First-principles data

the oxygen vacancy with adjacent nitrogen substitution (2 N for 2 O) close to the interface of amorphous SiO2 on amorphous InGaZnO4 (model 2) (d_int = 0.5 Å (in a-InGaZnO4, from interface #2)) was studied in HISS (remark: one site in one model; one charge is only metastable; the defect moves or rebonds away from this site; includes a wider rearrangement of the stack; the same calculation in HSE06 missed its lab check), where its transition level above valence band of amorphous InGaZnO4 (0/-1) equals 5.50 eV. Within HISS, an O vacancy with added N near the interface of amorphous Al2O3 on amorphous InGaZnO4 (1.5 Å into the amorphous InGaZnO4 from interface 1) (remark: one site in one model; a metastable level in HSE06; the glass itself may hold the carrier; the same calculation in HSE06 missed its lab check) is found to have a transition level above valence band of amorphous InGaZnO4 (+1/0) of 2.87 eV.